Task: estimate the PW91 result for the (11-20) surface of hexagonal CuPt (P-6m2) (film 6.8 angstroms in thickness) (remark: doubtful: it includes the strain energy of another functional's geometry).
Answer: surface energy 2.05 J/m²

Q: What does PBE+D3(BJ) give for the (010) surface of monoclinic AlGa<sub>2</sub>InP<sub>4</sub> (Cm) (film 9.9 angstroms in thickness) (remark: doubtful: it includes the strain energy of another functional's geometry)?
A: The surface energy is 0.97 J/m².